Computed values

HSE06 on r2SCAN geometries predicts that an In atom (bonded to 6 O; 3.64 Å from the defect) at an O vacancy holding one H (charge -1; as H on metal; the missing O was bonded to 1 In and 2 Ga; nearest metals Ga at 1.8 Å, In at 2.1 Å, Ga at 2.7 Å, In at 3.2 Å and Zn at 3.3 Å) in amorphous In-Ga-Zn oxide (In:Ga:Zn = 2:1:1) (remark: such values missed their lab check, which had only other elements; a learned potential made the glass; it may ionize in a larger cell; metals trap two of the electrons, and in HSE06 such forms are almost never as stable as charge +1; includes a lasting rearrangement of the glass) has a quadrupole coupling C_Q of ¹¹⁵In of 85 MHz. HSE06 on r2SCAN geometries gives an In atom (bonded to 5 O; 2.83 Å from the defect) at an O vacancy holding two H (charge +2; as one H on metal and a hydroxyl; the missing O was bonded to 2 In, 1 Ga and 1 Zn; nearest metals Ga at 1.8 Å, In at 2.2 Å, Zn at 2.5 Å, In at 2.5 Å and In at 3.6 Å) in amorphous In-Ga-Zn oxide (In:Ga:Zn = 2:3:1) (remark: such values missed their lab check, which had only other elements; a learned potential made the glass) a quadrupole coupling C_Q of ¹¹⁵In of 303 MHz. LAK on r2SCAN geometries gives an In atom (bonded to 5 O; 3.47 Å from the defect) at interstitial H (charge -1; as H on metal; nearest metals In at 1.8 Å, In at 2.2 Å, In at 2.5 Å, In at 3.0 Å and In at 3.2 Å) in amorphous In-Ga oxide (In:Ga = 2:1) (remark: such values missed their lab check, which had only other elements; a learned potential made the glass; usually not the lowest form at this charge; includes a lasting rearrangement of the glass) a quadrupole coupling C_Q of ¹¹⁵In of 286 MHz. r2SCAN with semicore states gives an In atom (bonded to 5 O at 2.06 to 2.38 Å) in amorphous mixed oxide of indium, gallium and zinc in the atomic proportions 5:1:6 (defect-free, melt-quenched sample 2) (remark: such values missed their lab check, which had only other elements; a learned potential made the glass) a quadrupole coupling C_Q of ¹¹⁵In of -330 MHz. HSE06 on r2SCAN geometries predicts that an In atom (bonded to 6 O; 3.76 Å from the defect) (the higher in coupling of 2 such) at an O vacancy holding one H (charge +1; as H on metal; the missing O was bonded to 1 In and 3 Zn; nearest metals Zn at 1.9 Å, Zn at 2.3 Å, In at 2.6 Å, Zn at 2.9 Å and Ga at 3.2 Å) in melt-quenched amorphous InGaZnO4 (quench rate 270 K/ps) (remark: such values missed their lab check, which had only other elements; a learned potential made the glass; includes a lasting rearrangement of the glass) has a quadrupole coupling C_Q of ¹¹⁵In of -104 MHz. HSE06 on r2SCAN geometries gives an In atom (bonded to 6 O at 2.08 to 2.52 Å) in amorphous In-Ga-Zn oxide (In:Ga:Zn = 10:1:1) (defect-free, quenched sample 3) (remark: such values missed their lab check, which had only other elements; a learned potential made the glass) a quadrupole coupling C_Q of ¹¹⁵In of -247 MHz. LAK on r2SCAN geometries gives an In atom (bonded to 4 O; to 5 O without the defect; 2.07 Å from the defect) at an O vacancy (charge 0; the missing O was bonded to 1 In, 1 Ga and 1 Zn; nearest metals Ga at 1.5 Å, Zn at 1.6 Å, In at 2.1 Å, In at 3.2 Å and In at 3.4 Å) in amorphous In-Ga-Zn oxide (In:Ga:Zn = 4:2:3) (remark: such values missed their lab check, which had only other elements; a learned potential made the glass) a quadrupole coupling C_Q of ¹¹⁵In of -296 MHz. HSE06 on r2SCAN geometries predicts that an In atom (bonded to 6 O; to 5 O without the defect; 2.89 Å from the defect) at interstitial H (charge -1; as a hydroxyl; nearest metals Zn at 2.3 Å, Ga at 2.4 Å, Ga at 2.4 Å, In at 2.8 Å and In at 2.9 Å) in amorphous In-Ga-Zn oxide (In:Ga:Zn = 2:2:1) (remark: such values missed their lab check, which had only other elements; a learned potential made the glass; it may ionize in a larger cell; metals trap two of the electrons, and in HSE06 such forms are almost never as stable as charge +1) has a quadrupole coupling C_Q of ¹¹⁵In of -215 MHz. HSE06 on r2SCAN geometries predicts that an In atom (bonded to 5 O at 2.05 to 2.33 Å) in amorphous In-Ga-Zn oxide (In:Ga:Zn = 3:1:2) (defect-free, quenched sample 5) (remark: such values missed their lab check, which had only other elements; a learned potential made the glass) has a quadrupole coupling C_Q of ¹¹⁵In of 287 MHz. HSE06 on r2SCAN geometries gives an In atom (bonded to 6 O; 3.55 Å from the defect) at interstitial H (charge -1; as a hydroxyl; nearest metals Zn at 2.6 Å, In at 2.6 Å, Zn at 3.0 Å, In at 3.0 Å and In at 3.2 Å) in amorphous mixed oxide of indium, gallium and zinc in the atomic proportions 5:1:3 (remark: such values missed their lab check, which had only other elements; a learned potential made the glass; it may ionize in a larger cell; metals trap two of the electrons, and in HSE06 such forms are almost never as stable as charge +1; includes a lasting rearrangement of the glass) a quadrupole coupling C_Q of ¹¹⁵In of -354 MHz. HSE06 on r2SCAN geometries gives an In atom (bonded to 6 O at 2.03 to 2.49 Å) in amorphous mixed oxide of indium, gallium and zinc in the atomic proportions 1:2:1 (defect-free, melt-quenched sample 3) (remark: such values missed their lab check, which had only other elements; a learned potential made the glass) a quadrupole coupling C_Q of ¹¹⁵In of -432 MHz. r2SCAN predicts that an In atom (bonded to 5 O at 2.06 to 2.20 Å) in amorphous In2O3 (a-In2O3) (defect-free, melt-quenched sample 3) (remark: such values missed their lab check, which had only other elements; a learned potential made the glass; the sign means little, as η is near 1) has a quadrupole coupling C_Q of ¹¹⁵In of 147 MHz and a field-gradient asymmetry η of 0.95. LAK on r2SCAN geometries predicts that an In atom (bonded to 5 O; 3.71 Å from the defect) at an O vacancy (charge +2; the missing O was bonded to 3 In and 1 Zn; nearest metals In at 2.3 Å, In at 2.4 Å, In at 2.4 Å, Zn at 2.7 Å and Ga at 3.6 Å) in amorphous mixed oxide of indium, gallium and zinc in the atomic proportions 4:1:1 (remark: such values missed their lab check, which had only other elements; a learned potential made the glass; includes a lasting rearrangement of the glass) has a quadrupole coupling C_Q of ¹¹⁵In of 202 MHz. r2SCAN gives an In atom (bonded to 5 O; 2.78 Å from the defect) at interstitial H (charge +1; as a hydroxyl; nearest metals Zn at 2.2 Å, Zn at 2.3 Å, In at 2.7 Å, In at 2.8 Å and Zn at 2.9 Å) in amorphous In-Zn oxide (In:Zn = 1:3) (remark: such values missed their lab check, which had only other elements; a learned potential made the glass) a quadrupole coupling C_Q of ¹¹⁵In of -218 MHz and a field-gradient asymmetry η of 0.61. LAK on r2SCAN geometries gives an In atom (bonded to 5 O at 2.03 to 2.23 Å) in amorphous mixed oxide of indium, gallium and zinc in the atomic proportions 2:1:2 (defect-free, melt-quenched sample 4) (remark: such values missed their lab check, which had only other elements; a learned potential made the glass) a quadrupole coupling C_Q of ¹¹⁵In of -159 MHz. LAK on r2SCAN geometries predicts that an In atom (bonded to 5 O; 2.68 Å from the defect) at interstitial H (charge +1; as a hydroxyl; nearest metals In at 2.5 Å, In at 2.7 Å, In at 2.7 Å, Ga at 2.8 Å and Ga at 2.9 Å) in amorphous In-Ga oxide (In:Ga = 3:1) (remark: such values missed their lab check, which had only other elements; a learned potential made the glass; includes a lasting rearrangement of the glass) has a quadrupole coupling C_Q of ¹¹⁵In of 243 MHz. HSE06 on r2SCAN geometries predicts that an In atom (bonded to 6 O at 2.09 to 2.41 Å) in amorphous mixed oxide of indium, gallium and zinc in the atomic proportions 1:1:4 (defect-free, melt-quenched sample 2) (remark: such values missed their lab check, which had only other elements; a learned potential made the glass) has a quadrupole coupling C_Q of ¹¹⁵In of -120 MHz. LAK on r2SCAN geometries predicts that an In atom (bonded to 4 O; to 5 O without the defect; 3.23 Å from the defect) at interstitial H (charge +1; as a hydroxyl; nearest metals Zn at 2.3 Å, Ga at 2.4 Å, Ga at 2.7 Å, Zn at 2.9 Å and Zn at 3.1 Å) in amorphous In-Ga-Zn oxide (In:Ga:Zn = 1:1:2) (remark: such values missed their lab check, which had only other elements; a learned potential made the glass; includes a lasting rearrangement of the glass) has a quadrupole coupling C_Q of ¹¹⁵In of 193 MHz. LAK on r2SCAN geometries predicts that an In atom (neighbours O at 2.16, 2.17, 2.17 and 2.23 Å; H at 1.76 Å; nearest metal Zn at 3.05 Å; 1.76 Å from the defect) at an O vacancy holding two H (charge +2; as one H on metal and a hydroxyl; the missing O was bonded to 3 In; nearest metals In at 2.1 Å, In at 2.2 Å, In at 2.9 Å, Zn at 3.5 Å and In at 3.6 Å) in a-In-Zn-O (cation ratio In:Zn = 1:5) (remark: such values missed their lab check, which had only other elements; a learned potential made the glass) has a quadrupole coupling C_Q of ¹¹⁵In of -208 MHz and a field-gradient asymmetry η of 0.55. HSE06 on r2SCAN geometries predicts that an In atom (bonded to 6 O; to 5 O without the defect; 2.70 Å from the defect) at interstitial H (charge -1; as H on metal; nearest metals Zn at 1.6 Å, Zn at 1.7 Å, In at 2.6 Å, In at 2.7 Å and In at 3.5 Å) in amorphous mixed oxide of indium, gallium and zinc in the atomic proportions 3:1:1 (remark: such values missed their lab check, which had only other elements; a learned potential made the glass; usually not the lowest form at this charge; includes a lasting rearrangement of the glass) has a quadrupole coupling C_Q of ¹¹⁵In of -280 MHz. r2SCAN gives an In atom (bonded to 6 O at 2.07 to 2.65 Å) in a-In-Ga-O (cation ratio In:Ga = 1:1) (defect-free, melt-quenched sample 1) (remark: such values missed their lab check, which had only other elements; a learned potential made the glass) a quadrupole coupling C_Q of ¹¹⁵In of 234 MHz and a field-gradient asymmetry η of 0.72. r2SCAN predicts that an In atom (bonded to 5 O; 2.43 Å from the defect) at an O vacancy holding one H (charge -1; as H on metal; the missing O was bonded to 3 In; nearest metals In at 1.9 Å, In at 2.0 Å, In at 2.4 Å, In at 2.7 Å and Zn at 4.0 Å) in a-In-Zn-O (cation ratio In:Zn = 5:1) (remark: such values missed their lab check, which had only other elements; a learned potential made the glass; the structure isn't a minimum in HSE06; it may ionize in a larger cell; metals trap two of the electrons, and in HSE06 such forms are almost never as stable as charge +1) has a quadrupole coupling C_Q of ¹¹⁵In of 259 MHz and a field-gradient asymmetry η of 0.42. LAK on r2SCAN geometries predicts that an In atom (bonded to 5 O; 3.60 Å from the defect) at an O vacancy holding one H (charge +1; as H on metal; the missing O was bonded to 1 In, 2 Ga and 1 Zn; nearest metals Ga at 1.8 Å, Zn at 2.0 Å, Ga at 2.3 Å, In at 2.6 Å and In at 3.3 Å) in amorphous mixed oxide of indium, gallium and zinc in the atomic proportions 2:1:3 (remark: such values missed their lab check, which had only other elements; a learned potential made the glass) has a quadrupole coupling C_Q of ¹¹⁵In of 238 MHz.